Simulation summary

* Ca2MgTe3 [P63/mmc, No. 194]: r2SCAN+rVV10 net magnetization 0.00 μB per atom
* Rb2CuTaTe2Se2 [C2/c, No. 15]: r2SCAN+rVV10 net magnetization 0.00 μB per atom
* BaInI2F [P4/nmm, No. 129]: optB86b-vdW net magnetization 0.00 μB per atom
* HfAu3 [I4/mmm, No. 139]: DFT (r2SCAN) net magnetization 0.00 μB per atom
* YRhO3 [Cmcm]: DFT (r2SCAN) net magnetization 0.00 μB per atom
* GdAg8In7Te12Se4 [P1, No. 1]: r2SCAN+rVV10 (remark: the magnetic order is undecided) net magnetization 0.22 μB per atom
* FeRh3Al4 [P4/mmm, No. 123]: DFT (r2SCAN) (remark: the magnetic order is undecided) net magnetization 0.07 μB per atom
* Pb2HgCrO6 [P-1]: r2SCAN+rVV10 net magnetization 0.00 μB per atom
* NaLiZnGa2Te5 [P212121, No. 19]: r2SCAN+rVV10 net magnetization 0.00 μB per atom
* CaLaNiTaO6 [Pc, No. 7]: r2SCAN+U net magnetization 0.00 μB per atom
* K11Pt4(HSO3)4(SO3)4Br2Cl7 [P1, No. 1]: DFT (r2SCAN) net magnetization 0.00 μB per atom
* YZrNi2 [P21/m]: DFT (r2SCAN) net magnetization 0.00 μB per atom
* Ti17Ta3PtAu11C16 [P3m1, No. 156]: DFT (r2SCAN) net magnetization 0.00 μB per atom
* PbCu2HgTe4 [I-42m, No. 121]: r2SCAN+rVV10 net magnetization 0.00 μB per atom
* Ba2SiSe2S2 [P21/m, No. 11]: r2SCAN+rVV10 net magnetization 0.00 μB per atom
* Re5B2P [I4/mcm]: DFT (r2SCAN) net magnetization 0.00 μB per atom
* Li4RhH4 [I4/m, No. 87]: DFT (r2SCAN) net magnetization 0.00 μB per atom
* V8Ge5C4 [P-6m2, No. 187]: DFT (r2SCAN) net magnetization 0.00 μB per atom
* Ti3C [P-3m1, No. 164]: DFT (PBEsol) net magnetization 0.00 μB per atom
* KGd(CO3)2 [R-3, No. 148]: DFT (r2SCAN) (remark: the magnetic order is undecided) net magnetization 0.70 μB per atom
* Na2ZnH2Te [Pnma, No. 62]: r2SCAN+rVV10 net magnetization 0.00 μB per atom
* Li6Ca2Ir6As7 [P-6]: r2SCAN+rVV10 net magnetization 0.00 μB per atom
* MoRe3C2 [P-6m2]: DFT (r2SCAN) net magnetization 0.00 μB per atom
* BaThO3 [Pnma]: r2SCAN+U net magnetization 0.00 μB per atom
* NiGe(OH)6 [P-1, No. 2]: r2SCAN+U (remark: the magnetic order is undecided) net magnetization 0.00 μB per atom
* CaPbMg7Si7F48 [R3, No. 146]: DFT (r2SCAN) net magnetization 0.00 μB per atom
* Sr2BiI [C2/c]: r2SCAN+rVV10 net magnetization 0.00 μB per atom
* Ga2GeSiSe2 [R3m]: r2SCAN+rVV10 net magnetization 0.00 μB per atom
* Co3NiIr2 [C2/m, No. 12]: DFT (r2SCAN) net magnetization 1.23 μB per atom
* Tl2Te [P63/mmc]: r2SCAN+rVV10 net magnetization 0.00 μB per atom
* NaLi3CaGd4Mg3Si4O16F8 [C2, No. 5]: hybrid DFT (HSE06) (remark: the magnetic order is undecided) net magnetization 0.00 μB per atom
* Zr11WC12 [C2/m, No. 12]: DFT (r2SCAN) net magnetization 0.00 μB per atom